formula & space group & system & method & remark & net spin moment [Bohr magnetons per atom] & lab value \\
\hline
Ca2ScRuO6 & C2/m, #12 & - & v2-sregTM & - & 0.3 & - \\
spinel MgNi2O4 & - & - & PBEsol & - & 0.3 & - \\
MnCdAl2 & I4/mmm, #139 & - & PBEsol & not the ground state & 0.3 & - \\
Sc3CoAg2 & P4/mmm & +2.25% biaxial strain in the (001) plane & PBEsol & - & 0.1 & - \\
Bi3RuFe2O9 & P-3m1, #164 & - & r2SCAN & - & 0.7 & - \\
Fe5Pb & P4/mmm, #123 & - & LDA & - & 2.2 & - \\
MnAu2Ag6 & P-1 & +2% uniaxial strain along [100], other dimensions held & r2SCAN & - & 0.5 & - \\
MnSn6 & Cmcm, #63 & at 4 gigapascals & SCAN+rVV10 & - & 0.5 & - \\
NbTa2Fe3 & P4/mmm, #123 & - & OFR2 & - & 0.5 & - \\
TaFePt2 & I4/mmm & spins up-up-down & LDA & - & 0.2 & - \\
DyAgCu4 & F-43m & +2% biaxial strain in the (111) plane & PBEsol & doubtful: the run may have ended in a false, metastable or unconverged electronic or spin state & 0.8 & unstrained DyAgCu4 (AuBe5 type, F-43m): saturation moment per atom = 1.47 μB (polycrystal, 4.2 K, extrapolated to infinite field, Faraday magnetization) \\
FeNi5 & P-62m, #189 & - & PBEsol & - & 1.0 & - \\
MnZnGa4O8 & F-43m, #216 & - & TASK & - & 0.4 & - \\
Cr4Mg2CAs & P-3m1, #164 & - & PBEsol & - & 0.1 & - \\
L10 MnGa & P4/mmm & +3% uniaxial strain along [110] & LDA & not the ground state & 0.0 & - \\
Mn2Au4Pd3 & C2/m, #12 & - & HSE06 & not the ground state & 1.0 & - \\